## the reaction SiI3N(C(CH3)(NCH3))(CH3)* → Me-amd* + SiI3* on Ni/Si-terminated NiSi(111), Me-amd: N,N'-dimethylacetamidinate
r2SCAN+rVV10//rev-vdW-DF2 results
remark: the same calculation in rev-vdW-DF2 missed its lab check; a lower path, on which other bonds change too, may exist; only an estimate, as no saddle converged
energy of the activated complex relative to the reactant in the gas phase: -0.54 eV